DFT results

When FeCo3Cu3O8 [R-3m] is calculated with PBE+U, the cell volume per atom is 13.0 A^3/atom.

When Co₃Fe [Pm3̄m] is calculated with DFT-PBEsol, the Debye characteristic temperature from elastic data is 495.8 K.

We ran DFT (LDA) on Zr₁₂MnCoTe₄ [P6̄2m] (+3% biaxial strain in the (0001) plane) and found that its cell volume per atom is 20.8 A^3/atom.

We ran DFT-PBE on InAlO₃ [Pm3̄m] (at 3 GPa) and found that its density of states within about 0.2 eV of the Fermi energy is 0.247 states/eV per atom.

We ran DFT-PBEsol on W₃MoGe₂Si₆ [C2/m] and found that its density of states within about 0.4 eV of the Fermi energy is 0.155 states/eV per atom.

When CsRbSnF6 [P3m1] (+1% biaxial strain in the (10-10) plane) is calculated with DFT-PBEsol, the c-axis length is 4.958 Å, the ρ is 4.558 g/cm^3, the mean distance to the closest neighbouring atom is 2.218 Å, the minimum first-shell distance around Sn is 1.990 Å, the longest Sn–neighbour distance in the first coordination sphere is 1.995 Å and the relative change in the (101̄0) interplanar spacing is -0.796 %.

We ran DFT-PBEsol on a sheet of TiSe₂ (-0.5% biaxial strain in its plane) and found that its work function φ is 5.34 eV.

We ran DFT-PBE on MgCuPCl [Pmm2] (-0.75% uniaxial strain along [100]) and found that its longest P–neighbour distance in the first coordination sphere is 2.501 Å and its mean strain normal to the load axis is 0.094 %.